DFT results

[r²SCAN+rVV10] AbA BaB AbA stacked MoS2/MoS2/WS2 heterostructure with WS2 on top, stacking notation starts at the bottom, capitals mark anions, common in-plane lattice imposed on the layers (remark: not checked against measurements): proportion of the conduction-band-edge state localised in layer 2 from the bottom = 100 %, proportion of the conduction-band-edge state localised in layer 3 from the bottom = 0.00 %
[rev-vdW-DF2 with spin-orbit coupling] 3L MoSe2 (AbA/CaC/AcA), bottom-up stacking notation, uppercase anions (remark: not checked against measurements): proportion of the conduction-band-edge state localised in layer 2 from the bottom = 53 %, proportion of the conduction-band-edge state localised in layer 3 from the bottom = 29 %
[HSE06 on r²SCAN+rVV10 geometries] 3-layer stack of InSe in AbbA CaaC AbbA stacking, bottom-up stacking notation, uppercase anions (remark: not checked against measurements): proportion of the conduction-band-edge state localised in layer 2 from the bottom = 40 %, proportion of the conduction-band-edge state localised in layer 3 from the bottom = 30 %
[HSE06 on r²SCAN+rVV10 geometries] stack of α-In2Se3-type In2S3 (fourfold side up), α-In2Se3-type In2S3 (fourfold side down) and α-In2Se3-type In2S3 (fourfold side down) (bottom to top) in AcBbA BcCaB CaAbC stacking, bottom-up stacking notation, uppercase anions (remark: not checked against measurements): proportion of the conduction-band-edge state localised in layer 2 from the bottom = 50 %, proportion of the conduction-band-edge state localised in layer 3 from the bottom = 2 %
[HSE06 on r²SCAN+rVV10 geometries] a stack of α-In2Se3 (fourfold side down), α-In2Se3 (fourfold side up) and α-In2Se3 (fourfold side down) (bottom to top) in AbBcA BaCcB CaAbC stacking, sites lettered from the bottom, anions in capitals (remark: not checked against measurements): proportion of the conduction-band-edge state localised in layer 2 from the bottom = 45 %, proportion of the conduction-band-edge state localised in layer 3 from the bottom = 43 %
[r²SCAN+rVV10] stack of α-In2Se3-type Ga2Se3 (fourfold side up), α-In2Se3-type Ga2Se3 (fourfold side down) and α-In2Se3-type Ga2Se3 (fourfold side down) (bottom to top) in AcBbA BaAcB AbBcA stacking, bottom-up stacking notation, uppercase anions (remark: not checked against measurements; rough, as the gap is nearly or fully closed): proportion of the conduction-band-edge state localised in layer 2 from the bottom = 48 %, proportion of the conduction-band-edge state localised in layer 3 from the bottom = 3 %
[r²SCAN+rVV10] three-layer WSe2/MoSe2/WSe2 van der Waals heterostructure with the bottom-to-top stacking sequence AbA BaB AbA, stacking notation starts at the bottom, capitals mark anions, common in-plane lattice imposed on the layers (remark: not checked against measurements): proportion of the conduction-band-edge state localised in layer 2 from the bottom = 100 %, proportion of the conduction-band-edge state localised in layer 3 from the bottom = 0.00 %
[rev-vdW-DF2 with spin-orbit coupling] 3L-WS2 in the AbA/BcB/CaC configuration, bottom-up stacking notation, uppercase anions (remark: not checked against measurements): proportion of the conduction-band-edge state localised in layer 2 from the bottom = 43 %, proportion of the conduction-band-edge state localised in layer 3 from the bottom = 14 %
[rev-vdW-DF2 with spin-orbit coupling] a 3-layer stack of MoSi2N4 in AbBcBbA BaAcAaB AbBcBbA stacking, sites lettered from the bottom, anions in capitals (remark: not checked against measurements): proportion of the conduction-band-edge state localised in layer 2 from the bottom = 33 %, proportion of the conduction-band-edge state localised in layer 3 from the bottom = 33 %
[r²SCAN+rVV10] 3-layer H-MoTe2 with AbA BaB AbA stacking, bottom-up stacking notation, uppercase anions (remark: not checked against measurements): proportion of the conduction-band-edge state localised in layer 2 from the bottom = 50 %, proportion of the conduction-band-edge state localised in layer 3 from the bottom = 25 %
[r²SCAN+rVV10] a 3-layer stack of WSi2N4 in AbBcBbA CaAbAaC AcCbCcA stacking, sites lettered from the bottom, anions in capitals (remark: not checked against measurements): proportion of the conduction-band-edge state localised in layer 2 from the bottom = 0.00 %, proportion of the conduction-band-edge state localised in layer 3 from the bottom = 0.00 %
[r²SCAN+rVV10] a 3-layer stack of BN in Ab Ca Ac stacking, sites lettered from the bottom, anions in capitals (remark: not checked against measurements): proportion of the conduction-band-edge state localised in layer 2 from the bottom = 49 %, proportion of the conduction-band-edge state localised in layer 3 from the bottom = 22 %
[rev-vdW-DF2 with spin-orbit coupling] 3L WSe2 (AbA/CaC/AcA), bottom-up stacking notation, uppercase anions (remark: not checked against measurements): proportion of the conduction-band-edge state localised in layer 2 from the bottom = 60 %, proportion of the conduction-band-edge state localised in layer 3 from the bottom = 16 %
[r²SCAN+rVV10] 3L MoS2 (AbA/CaC/AcA), bottom-up stacking notation, uppercase anions (remark: not checked against measurements): proportion of the conduction-band-edge state localised in layer 2 from the bottom = 100 %, proportion of the conduction-band-edge state localised in layer 3 from the bottom = 0.00 %